According to DFT (r2SCAN), a neutral C vacancy (next to 4 Nb and 2 Ta) in ordered Ta₀.₅Nb₁.₅C (Pmn2₁) (24-site supercell, all Δμ = 0 relative to the elemental phases) has a formation energy of 3.36 eV.
According to DFT (LDA), the half-Heusler ScNiBi (1 1 0) surface (8.7 Å thin film) has an electron affinity of 3.94 eV.
At the MACE-MPA-0 (machine-learned potential) level, a neutral Ni antisite on the Pd site (next to 2 Co, 4 Fe, 4 Ni and 2 Pd) in Co1 Fe3 Ni6 Pd2 (Pm) (24-site supercell, all Δμ = 0 relative to the elemental phases) shows a formation energy of -0.10 eV.
At the OFR2 level, ordered Sr₀.₅Ca₀.₅Si₂ (I-4m2) shows a density of states within about 0.4 eV of the Fermi level of 0.290 states/eV per atom.
At the MACE-MPA-0 (machine-learned potential) level, the F4 Zr1 (0 0 1) surface (P2₁/c) (15.3 Å thin film) shows a surface energy of 0.41 J/m2.
At the rVV10 level, a neutral O vacancy (site 4 of 6) in Cd1 Mg3 O6 Sn2 (Pm) (24-atom supercell) (remark: doubtful) shows a net spin moment of the cell of 0.111 μB and a largest spin moment on one atom of 0.006 μB.
At the BEEF-vdW level, a substitutional Pt impurity at the Ni site in Na2 Ni2 S4 Ti1 (P-1) (site fraction 1/6) shows a density of states within about 0.4 eV of the Fermi level of 0.549 states/eV per atom.
At the DFT (PBEsol) level, Cu1 Ni1 S3 Sb1 (P2₁2₁2₁) shows a theoretical band gap of 0.25 eV.
At the PET-OMat-S (machine-learned potential) level, a substitutional Ru impurity at the Fe site (next to 1 B, 4 Fe, 1 Nb and 4 Ta) in B2 Fe2 Nb1 Ta1 (Amm2) (site fraction 1/10) shows a substitution energy of -0.03 eV.
According to DFT (r2SCAN), C1 Ni6 Zn2 (P4/mmm) has a density of states within about 0.4 eV of the Fermi level of 0.565 states/eV per atom.
At the DFT (r2SCAN) level, a neutral Mo antisite on the Ta site (next to 8 W) in Mo2 Ta3 W3 (P-1) (32-atom supercell) shows a mean outward shift of the defect site's first shell of neighbours of -0.024 Å and a largest shift of a host atom of 0.025 Å.
According to PBEsol+SOC, a substitutional Be impurity at the Fe site in Fe1 Si2 (P4/mmm) (site fraction 1/8) has a density of states within about 0.4 eV of the Fermi level of 0.403 states/eV per atom.
At the DFT (r2SCAN) level, Ge2 Nb2 Ti1 (P4/mbm) shows a lattice constant a of 6.782 Å and a lattice constant c of 3.566 Å.
At the DFT (LDA) level, an ultrathin sheet of Cr1 I1 Te2 (C2/m) (thickness 1 layer) shows an ionization energy of 5.33 eV.
At the rev-vdW-DF2 level, an ultrathin sheet of Mo1 S1 Se3 W1 (P2₁/m) (2 monolayers) shows an electron affinity of 3.97 eV.
At the DFT (PBEsol) level, a slab model of the (100) surface of Ga1 Mn1 Pd2 (approximately 8 Å in thickness, {110}-oriented in the parent tetragonal frame, aluminum in place of the outermost gallium) shows a mean distance to the nearest neighbour of 2.618 Å, a height between the outermost atoms of 6.095 Å and a distance from a replaced site to the nearest atom of the rest of the film of 2.580 Å.
At the HSEsol level, a substitutional Se impurity at the I site in I2 Na4 O1 (I4/mmm) (site fraction 1/10) shows a theoretical widest gap near the Fermi level of 3.244 eV, a theoretical gap between filled and empty levels of 0.000 eV, a net spin moment of the cell of 1 μB and a largest spin moment on one atom of 0.295 μB.
According to PET-OMat-S (machine-learned potential), a neutral Co antisite on the Al site in Al4 Co2 Fe1 (I4/mmm) (28-site supercell, all Δμ = 0 relative to the elemental phases) has a formation energy of 1.46 eV.
At the DFT (PBEsol) level, the C14 Mg₂Lu (10-10) surface (P6₃/mmc) (15.4 Å thin film) shows a density of states within about 0.2 eV of the Fermi level of 0.979 states/eV per atom.
According to r²SCAN+D3(BJ), the Ag2 O4 Se1 (0 0 1) surface (Fddd) (12.5 Å thin film) has a surface energy of 0.50 J/m2.
At the WC level, a substitutional Sn impurity at the In site (next to 2 As and 2 P) in As2 Ga3 In1 P2 (Pmm2) (site fraction 1/4) (remark: doubtful: it includes the strain energy of another functional's geometry) shows a substitution energy of 1.00 eV.
At the AM05 level, a neutral La antisite on the Ag site (6-fold site) in Ag3 La1 Sb2 (P-3m1) (36-site supercell, all Δμ = 0 relative to the elemental phases) (remark: doubtful: it includes the strain energy of another functional's geometry) shows a formation energy of -1.23 eV.
According to DFT (PBEsol), Co4 Ni1 (I4/mmm) has a lattice constant a of 2.444 Å, a lattice constant c of 17.34 Å, a density of 9.437 g/cm³, a mean distance to the nearest neighbour of 2.436 Å and a mean distance from Co to its 12 nearest neighbours of 2.445 Å.
At the PET-OMat-S+D3(BJ) (machine-learned potential) level, a neutral Si vacancy in MgZn3Si2O8 (C2) (28-atom cell, from the pure elements) shows a formation energy of 14.61 eV.